r2SCAN+SOC gives the (001) surface of La2WN4 [Fddd] (9.8 Å film) a VBM depth below vacuum of 5.1 eV. v2-sregTM predicts that a Ta_Mo center (next to 6 S) in Mo3 Re1 S6 Se2 [Imm2] (1 in every 6 substituted) has a near-Fermi-level density of states (DOS, window half-width ≈ 0.4 eV) of 0.161 states/eV per atom.